Within r2SCAN+D4, the (1 0 0) face of calcium diazenide [I4/mmm, No. 139] (8.9 Å slab) is found to have a density of states within about 0.2 eV of the Fermi level of 0.547 states/eV per atom.
Within r2SCAN+rVV10, LaNi$_{2}$As$_{2}$ [P4/nmm, No. 129] is found to have a density of states within about 0.2 eV of the Fermi level of 0.402 states/eV per atom.
A slab cut parallel to the (001) plane of dicopper antimonide (thickness of about 12 Å, with substitution of the outermost Sb by As) was studied in rev-vdW-DF2, where its density of states within about 0.2 eV of the Fermi level equals 0.444 states/eV per atom.
3C-silver was studied in PBE+D3, where its density of states within about 0.2 eV of the Fermi level equals 0.258 states/eV per atom and its mean Fermi velocity equals 14.45 10⁵ m/s.
Within DFT (PBE), the (0 0 1) face of IrPtSi$_{2}$ [P2$_{1}$/m, No. 11] (12.2 Å slab) is found to have a density of states within about 0.2 eV of the Fermi level of 0.305 states/eV per atom.
The (1 0 0) face of Fe$_{2}$AlB$_{2}$ [Cmmm, No. 65] (5.8 Å slab) was studied in DFT-LDA, where its density of states within about 0.2 eV of the Fermi level equals 0.824 states/eV per atom, its spin polarisation near the Fermi level equals -32.37 % and its largest spin moment on one atom equals 1.675 μB.
The (11$\bar{2}$0) face of PdNiSi$_{4}$ [R$\bar{3}$m, No. 166] (3.9 Å slab) was studied in DFT (PBE), where its density of states within about 0.2 eV of the Fermi level equals 0.358 states/eV per atom.
Within r2SCAN meta-GGA, the (1 0 0) face of α-titanium monoxide [C2/m, No. 12] (7.9 Å slab) is found to have a density of states within about 0.2 eV of the Fermi level of 0.647 states/eV per atom.
GeNiSi [F-43m] was studied in DFT-LDA, where its density of states within about 0.2 eV of the Fermi level equals 0.326 states/eV per atom and its mean Fermi velocity equals 7.718 10⁵ m/s.
The (0 1 0) face of PdNiGaAs [Pmn2$_{1}$, No. 31] (5.6 Å slab) was studied in DFT (PBEsol) (remark: doubtful), where its density of states within about 0.2 eV of the Fermi level equals 0.470 states/eV per atom.
The (1 0 0) face of ScVB$_{2}$ [Pmn2$_{1}$, No. 31] (7.6 Å slab) was studied in DFT (PBEsol), where its density of states within about 0.2 eV of the Fermi level equals 0.453 states/eV per atom.
AgInSn [P3m1] was studied in DFT (PBEsol) (remark: doubtful), where its density of states within about 0.2 eV of the Fermi level equals 0.359 states/eV per atom.